Simulation summary

Ti-doped m-ZrO2 (P21/c), 6.25 cat% Ti, εxx = εyy = +1% referred to the polar phase's (001) plane, this phase's own lowest-energy orientation, one SQS realization, Zr30Ti2O64; r²SCAN+rVV10 (remark: not checked against measurements); theoretical Eg (counting any defect levels): 3.5 eV
HfO2 in the tetragonal P42/nmc structure with Al replacing 12.5% of the cations, charge-balanced by vacancies on 3.12% of the O sites, εxx = εyy = 0% referred to the polar phase's (001) plane, this phase's own lowest-energy orientation, one SQS realization, Hf28Al4O62; GGA-PBEsol (remark: not checked against measurements; the tetragonal cell is distorted, and is tetragonal only on average); theoretical Eg (counting any defect levels): 4.2 eV